DFT results

HSE06 on r²SCAN geometries predicts that SiGe (space group F-43m) doped with 7.3×10²⁰ cm⁻³ Mn occupying 3.12% of the Si sublattice (ordered alloy, periodic array of neutral dopants, at the undoped r2SCAN lattice, no spin-orbit coupling) (remark: not checked against measurements) has an Ω_cell × rms electron–dopant matrix element Mkk′ for k and k′ 0.57 Å⁻¹ apart at 0.04 eV from the band edge of 28 eV Å³. DFT (LDA) predicts that polar orthorhombic (Pca21) Hf₀.₅Zr₀.₅O₂ with Ba on 3.12% of the cation sites and compensating vacancies on 1.56% of the O sites ((001) film at -3% biaxial strain, one quasi-random Zr16Hf15BaO63 cell, uniform polarization reversal with the polar and spacer layers swapping roles) (remark: not checked against measurements) has a polarization reversal barrier of 74.8 meV per formula unit, a total energy change on polarization reversal with the dopant configuration frozen of 42.0 meV per formula unit and a Ps = ΔP/2 along the c axis of 59.7 μC/cm2. detailed balance with unit sticking on RPBE//rev-vdW-DF2 gives MoOBr₄ surface species on a Mo₅Si₃(110) slab with silicon termination (remark: the same calculation in rev-vdW-DF2 missed its lab check on binding energies) a log10 k_des (s⁻¹) at 200 °C of -0.3, a log10 k_des (s⁻¹) at 300 °C of 3.0 and a log10 k_des (s⁻¹) at 400 °C of 5.2. DFT-r2SCAN gives Ru substituting for Al at the coincidence interface of NiAl(110) with Ru(0001) (substituting on the most open Al site, one solute atom per 0.93 nm², matched at 8:15 surface cells, rotated by 30°, Ru strained by -0.2% and -2.2%) (remark: not checked against measurements; an idealized interface, with no sites tried inside the Ru) a solute segregation energy, referenced to a substitutional site in bulk NiAl (negative values favour segregation) of -0.18 eV.